{"compound": "4H-silicon carbide", "system": "Mg substitutional on Si complexed with the F interstitial, most stable configuration of each charge state", "method": "r2SCAN", "remark": "the spin is unsure; not checked against measurements", "lowest eigenvalue of the elastic dipole tensor in charge state +1, with the Fermi level at the VBM (positive for lattice expansion) [eV]": 18.1, "middle principal elastic dipole moment at charge +1, Fermi level at VBM (sign convention: positive expands the crystal) [eV]": 19.0, "highest principal component of the elastic dipole tensor, P_max (charge state +1, Fermi level at the valence band maximum, positive for expansion of the host) [eV]": 28.2}
{"compound": "α-quartz SiO2", "space_group": "P3221", "system": "C on O's site next to Sn on Si's site, in its lowest form at each charge", "method": "HSE06", "remark": "the spin is unsure; not checked against measurements", "lowest principal value of the force dipole tensor at defect charge q = 0 (positive when it dilates the crystal) [eV]": -0.3, "intermediate principal elastic dipole component, charge 0 (sign convention: positive = expansive) [eV]": 4.3, "largest principal value of the elastic dipole tensor in charge state 0 (positive for lattice expansion) [eV]": 9.6}